Calculated properties

formula; space group; system; theory; remark; ¹¹⁵In nuclear quadrupole coupling constant [MHz]; local spin population from Voronoi analysis [electrons]
InGaZnO4; P2/m, No. 10; pair made of a Zn monovacancy and a Mg-on-Zn substitution (VZn–MgZn), Ga and Zn ordered in rows, charge -1, spin 1/2, about C1 symmetry, nucleus: In with 6 O at 2.09 to 2.24 Å, 4.73 Å from the atom with the most spin; r2SCAN on HSE06 geometries; this charge is never the stable one; -190; 0.000
bixbyite In2O3; -; Fe-on-In substitution (FeIn), charge +2, spin 3/2, on the In site with 6 O at a mean 2.18 Å, about S6 symmetry, nucleus: In with 6 O at 2.17 to 2.23 Å, 5.07 Å from the atom with the most spin, mean of 6 alike; r2SCAN on HSE06 geometries; -; 149; 0.000